DFT results

a-SiO2 slab with 4.1 surface OH per nm², reaction [C2H3O2]* + Ru(acac)2(CO)2 → [C2H3O2]Ru(acac)2(CO)* + CO (Ru(acac)2(CO)2 = bis(acetylacetonato)dicarbonylruthenium) at a full inhibitor layer of acetic acid (bound by AcOH + OH* → C2H3O2* + H2O; 3.4 per nm²), less one molecule per cell,, 1.45 nm² cell, gas at 10 Pa
functional: transition-state theory on r²SCAN+rVV10
remark: not checked against measurements; an unconfirmed saddle; one patch of a glass that a learned potential made; the separated products may be too high; the slab has a lower form; with estimated vibrations
log10 of the net turnover frequency in s⁻¹ at 150 °C, neglecting competing reactions: -23.1
log10 of the net turnover frequency in s⁻¹ at 250 °C, neglecting competing reactions: -19.4
log10 of the net turnover frequency in s⁻¹ at 350 °C, neglecting competing reactions: -16.8